Simulation summary

Q: What does PBEsol give for AlAuCd2Te4 (I-42m)?
A: The elastic-constant Debye temperature T_D is 171.9 K.

Q: What does PBEsol give for C2HfSiV3 (Cmcm)?
A: The elastic-constant Debye temperature T_D is 540.8 K.

Task: estimate the HSEsol+SOC result for ordered TiAuAl0.5In0.5 (P-4m2).
Answer: elastic-constant Debye temperature T_D 321.9 K

Q: What does PBEsol give for CdMg2S2Se (R3m)?
A: The elastic-constant Debye temperature T_D is 253.0 K.

Q: What does r2SCAN give for Ge5Nb2SiW (C2)?
A: The elastic-constant Debye temperature T_D is 494.8 K.

Task: estimate the PBEsol result for InLi7 (P-1).
Answer: elastic-constant Debye temperature T_D 291.8 K

Q: What does HSE06 give for InPb3Pd2 (Fmm2)?
A: The elastic-constant Debye temperature T_D is 166.2 K.

Q: What does r2SCAN give for IrTi4Zn3 (Pmmm) (remark: doubtful: it relaxed to a cell whose proportions differ from the given one's by over 8%)?
A: The elastic-constant Debye temperature T_D is 320.8 K.

Q: What does PBEsol give for PbPdS (Pca21)?
A: The elastic-constant Debye temperature T_D is 232.7 K.

Q: What does PBEsol give for AuF6Rb (R-3)?
A: The elastic-constant Debye temperature T_D is 159.9 K.

Task: estimate the PBEsol result for Ge4PdPt3 (Pm) (constrained to the Pt3NiGe4 lattice).
Answer: elastic-constant Debye temperature T_D 308.2 K

Task: estimate the MACE-MPA-0 (machine-learned potential) result for FeCu2Zn (P4/mmm).
Answer: elastic-constant Debye temperature T_D 313.3 K